Crystal & Symmetry & System & Functional & Remark & Result \\
\hline
monoclinic ZrRuSi & Cc & neutral silicon vacancy (next to 3 Ru and 6 Zr), 36 atoms per supercell, pure elements as reference & AM05 & doubtful: it includes the strain energy of another functional's geometry & formation energy E_f 4.26 eV \\
Y6Sb5Se & C2/m & (010) surface, 19.2 Å film & DFT-r2SCAN & - & calculated E_g 0.00 eV \\
2H-copper aluminum oxide & - & - & B1WC & - & calculated widest gap in the density of states around E_F 3.424 eV; calculated energy of the lowest unoccupied state relative to the highest occupied state 3.424 eV \\
trigonal Ga16BiSe15 & P3m1 & - & r²SCAN0 & doubtful & calculated widest gap in the density of states around E_F 1.705 eV \\